the reaction Al(CH3)3(g) + RuO4(g) + 9/2 H2(g) → RuAl(s) + C2H6(g) + CH4(g) + 4 H2O(g) / rev-vdW-DF2 (remark: this method missed its lab check, putting depositions too far uphill) / ZPE-uncorrected reaction energy (electronic energies only) -8.96 eV / free energy of reaction, ΔGr, at 200 °C and a partial pressure of 1 bar for each gas -7.79 eV / free energy of reaction, ΔGr, at 300 °C and a partial pressure of 1 bar for each gas -7.73 eV / free energy of reaction, ΔGr, at 400 °C and a partial pressure of 1 bar for each gas -7.65 eV
bare W(110) slab, tricarbonyl(trimethylenemethane)ruthenium adsorbed, 1.13 nm² cell, gas at 10 Pa / transition-state theory on optB88-vdW//r2SCAN+rVV10 (remark: not checked against measurements; the adsorbed molecule has a nearly broken bond) / log10 θeq of the intact molecule at 250 °C, neglecting reactions 0.0
Rh(111) (clean surface), surface Rh atom (bonded to 9 Rh, and to C of the adsorbate; 0.1 Å above the adsorbate-free surface's top heavy atom; one of 2 alike) beside intact adsorbed benzotriazole, coverage 1.01 per nm² / RPBE ΔSCF on r2SCAN+rVV10 geometries (remark: its lab check passed, but had no case like this) / Rh 3d5/2 core-electron binding energy (CEBE) from EF on a scale anchored to one measured line 306.92 eV / Rh 3d5/2 binding energy shift relative to the substrate peak -0.30 eV
a 2-atom Mn cluster on α-cristobalite SiO2(101) with 4.9 single silanols per nm², unreacted with the surface / rev-vdW-DF2 (remark: the same calculation in r2SCAN+rVV10 missed its lab check; the heaped form may be barely stable, or a saddle; its magnetic state differs between methods) / energy of the heaped or upright form less the flat-lying form 0.20 eV
gaseous Se(vinyl)2⁻, doublet, anion of: divinylselenium / ωB97X-D3(BJ) (remark: the ion is at best metastable) / Hirshfeld charge of the selenium atom -0.28 e / least positive Hirshfeld charge on one vinyl ligand -0.43 e / most positive Hirshfeld charge on one vinyl ligand -0.29 e / Hirshfeld spin population on the Se atom 0.38 / lowest Hirshfeld spin population on one vinyl ligand 0.05 / highest Hirshfeld spin population on one vinyl ligand 0.57
cubic boron nitride, substitutional W on the B site (W_B), neutral, 1 unpaired electron, 1e20 defects/cm³ / r2SCAN + T-matrix and Boltzmann transport (remark: this method missed its lab check; leaves out scattering by the defect's spin or reorientation; the force constants are rough) / kL (T = 300 K, boundary scattering length 20 nm) 53.6 W m⁻¹ K⁻¹ / kL (T = 300 K, boundary scattering length 100 nm) 125 W m⁻¹ K⁻¹ / kL (T = 300 K, boundary scattering length 1000 nm) 203 W m⁻¹ K⁻¹
zero-bias junction of w-AlN(0001) with Al-terminated CoAl(001) on both sides, 8 cation planes thick, CsCl-type CoAl strained to fit the film, abrupt single-domain model / LDA on r2SCAN+rVV10 geometries (remark: not checked against measurements) / out-of-plane E-field in the film (negative if depolarizing) 5.9 MV/cm
wurtzite AlN with Gd on 33.3% of the cation sites, (0001) film at +2% biaxial strain, one quasi-random Al32Gd16N48 cell / DFT (LDA) (remark: not checked against measurements) / open-circuit longitudinal sound velocity along the c axis 6.77 km/s
amorphous In-Zn oxide (In:Zn = 1:2), In atom (bonded to 5 O; 3.27 Å from the defect) at an O vacancy holding one H (charge -1; as H on metal; the missing O was bonded to 4 In; nearest metals In at 1.9 Å, In at 2.2 Å, In at 2.3 Å, In at 2.7 Å and Zn at 2.9 Å) / DFT (r2SCAN) (remark: such values missed their lab check, which had only other elements; a learned potential made the glass; it may ionize in a larger cell; metals trap two of the electrons, and in HSE06 such forms are almost never as stable as charge +1) / ¹¹⁵In nuclear quadrupole coupling constant (C_Q) -205 MHz / asymmetry parameter of the nuclear quadrupole interaction 0.42
silicon, Zn–H defect pair (Zn_Si–Hᵢ), charge 0, spin 1/2, about C1 symmetry, nucleus: Si with 4 Si at 2.36 to 2.37 Å, 6.01 Å from the atom with the most spin / r2SCAN on HSE06 geometries (remark: probably depends on the cell's size; the isotropic part lacks core polarization) / isotropic ²⁹Si hyperfine parameter A_iso -7.04 MHz / anisotropic ²⁹Si hyperfine constant b (A∥ = a + 2b) -4.07 MHz
beta-silicon nitride [#176], Hf–Si defect pair (Hf_Si–Si_N), charge +4, Cs symmetry / RPBE at r2SCAN's lattice (remark: further local modes may be missing) / d_min(Si–N) at the defect 1.668 angstrom
bare TiN(100), surface Ti atom (bonded to 5 N, and to N of the adsorbate; 0.1 Å below the adsorbate-free surface's top heavy atom) beside intact adsorbed NEt3, coverage 0.86 per nm² / r2SCAN on r2SCAN+rVV10 geometries / Ti Bader charge (ground state) 1.85 e / Bader charge of Ti with the core hole (hole charge included) 1.47 e